Computed values

Formula	Space group	Theory	Remark	ΔHf [eV per atom]
ordered Sn0.2Si0.8C	P3m1, No. 156	PET-OMAD-S (machine-learned potential)	-	0.0
Sc5Al2N7	C2/m, No. 12	PBEsol	-	-1.8
RuFeNiSi6	Imm2, No. 44	PBEsol	-	-0.4
AlB5P6	Amm2, No. 38	LDA	-	0.1
PdPt2	P63/mmc, No. 194	PBE	-	0.1
In2GaP3	P3m1, No. 156	PET-OMAD-S (machine-learned potential)	-	-0.2
ordered ZnSn0.5Si0.5O3	R3, No. 146	PW91	doubtful: it includes the strain energy of another functional's geometry	-1.8
Sc3Ti2N3O4	I-4m2	SevenNet-0 (machine-learned potential)	-	-2.2